the reaction cyclo[C(CHCH2)CHCHCHCH]* → cyclo[C(CHCH)CHCHCHCH]* + H* on Ni/Si-terminated NiSi(010) (axes b < a < c)
functional: rev-vdW-DF2
remark: this method missed its lab check
activation energy from the adsorbed reactant: 1.72 eV

beta-Ga2O3 (space group C2/m), Zr on Ga's site next to a vacancy of O, on the Ga site with 6 O neighbours at a mean 2.00 Å and the O site with 4 Ga neighbours at a mean 2.01 Å, net spin 1 μB at charge +2 and 0 μB at charge +1, in a metastable form at charge +2 and +1
functional: r²SCAN + one-dimensional multiphonon theory with HSE06 coupling
remark: one charge is never the lowest (negative U); the pair isn't bound at some charges; the host also self-traps holes; the repulsion is overstated; such values missed their lab check badly, and real capture can be far faster
direct multiphonon hole capture cross-section at room temperature, charge state +1: 2.5e-21 cm²

amorphous phase of In-Ga-Zn-O with 1:1:4 cation stoichiometry, Zn atom (bonded to 4 O; 3.91 Å from the defect) at an O vacancy (charge 0; the missing O was bonded to 4 Zn; nearest metals Zn at 1.6 Å, Zn at 1.7 Å, Zn at 1.8 Å, Zn at 1.8 Å and Ga at 3.5 Å)
functional: LAK on r²SCAN geometries
remark: such values missed their lab check; a learned potential made the glass
⁶⁷Zn C_Q: 12.4 MHz

cyclo[CH2CH2CH2CH2CH2CH2] on the Si/Ti-terminated C54 TiSi2(131) surface (a < b < c setting)
functional: rev-vdW-DF2
remark: this method missed its lab check on binding energies
harmonic ΔG_ads at 200 °C, 10 Pa: 0.35 eV
harmonic ΔG_ads at 300 °C, 10 Pa: 0.59 eV
harmonic ΔG_ads at 400 °C, 10 Pa: 0.82 eV

amorphous Ga-Zn oxide (Ga:Zn = 5:1), Ga atom (neighbours O at 1.88, 1.93, 2.04 and 2.19 Å; H at 1.71 Å; nearest metal Ga at 2.67 Å; 1.71 Å from the defect) at an O vacancy holding one H (charge 0; as H on metal; the missing O was bonded to 2 Ga and 1 Zn; nearest metals Ga at 1.8 Å, Zn at 2.0 Å, Ga at 2.2 Å, Ga at 2.6 Å and Ga at 2.8 Å)
functional: LAK on r²SCAN geometries
remark: a learned potential made the glass; it may ionize in a larger cell; this form is never the stable one in HSE06
s-orbital spin population in the atom's PAW sphere: 0.019 electrons
spin-up minus spin-down p occupancy of the atom's PAW sphere: 0.021 electrons
d contribution to the atomic spin moment inside the PAW sphere: 0.013 electrons

copper dialuminide (space group I4/mcm, #140), randomly distributed P_Al substitutional defects, 9% of Al sites, equivalent to 6.2 per 100 total lattice sites, no thermal vibrations, isotropic average
functional: LDA + Kubo-Greenwood on PBEsol geometries
electrical resistivity in the T → 0 limit: 25.0 micro-ohm cm
ρ_res/c (c = defect concentration): 4.0 μΩ cm per % of sites

disilicon dinitride oxide (space group Cmc21, #36), Cr_Si center, charge -1, spin 3/2, about C1 symmetry, nucleus: Si with 1 O at 1.63 Å and 3 N at 1.68 to 1.73 Å, 3.08 Å from the atom with the most spin
functional: HSE
N↑ − N↓ in the atom's Voronoi cell: 0.007 electrons
s-orbital spin population in the atom's PAW sphere: 0.002 electrons
site-projected net spin of p character (PAW sphere): 0.003 electrons
integrated d spin density inside the atomic PAW sphere: 0.001 electrons

reaction Ru(PhEt)(chd)* → Ru(chd)* + PhEt* on Ru(10-15) precovered with 11.8 H per nm², 1.69 nm² cell, PhEt: ethylbenzene, chd: 1,3-cyclohexadiene
functional: optB88-vdW//rev-vdW-DF2
remark: the same calculation in rev-vdW-DF2 missed its lab check on clean surfaces' barriers; the barrier may be too high, as the path starts above the reactants' lowest state; any barrier to entering the layer is left out
transition-state energy relative to the gas-phase reactant: -3.12 eV

AlN(10-10) with NH2 and H coadsorbed one per site on all first-layer Al and N atoms respectively, band of the Al-N stretch of NH2 bonded to Al (4 modes per cell) at the reacting site after the step N-H* + N-Hf(NH2)3* → (N)2Hf(NH2)2* + NH3 (earlier: HfCl4 binds at N-H and loses Cl as HCl, then NH3 replaces the grafted group's Cl with NH2, releasing HCl (three times)), 0.9 nm² surface cell
functional: rev-vdW-DF2
remark: not checked against measurements; the product may have lower forms
absolute IR intensity A per cell (E-field perpendicular to the surface): 50 km/mol

free-standing HfO2 slab (parent phase: polar orthorhombic Pca21, orientation: (101), cation layers: 8), biaxially strained by -1.5%, bare surfaces, polar axis [001]
functional: r²SCAN+rVV10
remark: not checked against measurements; includes the effect of the field from its faces' net charge; it may have no barrier to the lower form; only metastable
surface excess stress per side of the slab, parallel to the 4.94 Å cell axis (negative if compressive): -1.46 N/m
half the slab's total excess 2D stress perpendicular to the 4.94 Å lattice vector (tensile positive): 5.25 N/m
excess shear stress per face along the 4.94 Å cell edge (absolute value): 0.09 N/m

cation-deficient wurtzite Zn0.67Mg0.33O with 2.08% of cation sites vacant to compensate Si on 2.08% of cation sites, 0 GPa, Zn30Mg16SiO48 quasirandom supercell, single configuration, one polar domain
functional: r²SCAN
remark: the same calculation in r2SCAN+rVV10 missed its lab check
piezoelectric charge constant d33: 15.3 pm/V
piezoelectric charge constant d31: -7.1 pm/V
piezoelectric charge constant d15: -10.7 pm/V
d33,f (clamped film, along c): 7.83 pm/V

NbSi2 (space group P6222), C40 structure, in shear on (0001) along [-12-10], other stresses relaxed
functional: r²SCAN
remark: this method missed its lab check
ideal shear strength τ_max (first peak of true stress vs. strain): 23.2 GPa
normalized ideal shear strength τ_max/G: 0.159

reaction of TaBr5 with Si2Cl6 to form Ta(SiCl3)Br4 and SiBrCl3 in the gas phase
functional: PW6B95-D3(BJ)//ωB97X-D3(BJ)
remark: not checked against measurements; an atom bridges the metal and another atom in the product
ΔH_rxn at 298 K: 23.7 kJ/mol

monoclinic zirconium dioxide (space group P21/c, #14), Fe_Zr center, total spin moment of 5 μB in the -1 charge state and 4 μB in the -2 charge state
functional: HSE
remark: the carrier changes its orbital on the way; the host also self-traps holes; such barriers missed their lab check, and real ones can be far lower
classical hole-capture energy barrier from the crossing of the configuration-coordinate curves, initial charge -2: 1.88 eV
activation barrier for capture of a hole at charge -2, Marcus model: 1.68 eV

Re-doped β-Ga2O3 (C2/m, 4.17% of Ga sites substituted, 1.6×10²¹ cm⁻³), periodically repeated neutral dopants, site with 6 O neighbors and point symmetry m, r2SCAN lattice constants of the pristine host, no SOC
functional: TASK on r²SCAN geometries
remark: the same calculation in HSE06 missed its lab check; dopant states pin the Fermi level, so the carrier count is an estimate
Fermi energy measured from the top of the valence band: 4.303 eV
increase in the optical absorption threshold energy: 0.242 eV

4H-silicon carbide, Be_C center, 4H polytype, charge +2, on the C site with 4 Si at 1.89 Å, atom: Be with 3 C at 1.83 to 1.84 Å and 6 Si at 2.20 to 2.44 Å, part of the defect
functional: r²SCAN ΔSCF
remark: such values missed their lab check, which had only other elements; functionals differ on Be's initial-state shifts
initial-state Be 1s binding-energy shift with respect to the Be_Si defect with charge -2: 3.85 eV
final-state component of the Be 1s CLS (vs. Be_Si with q = -2): -0.21 eV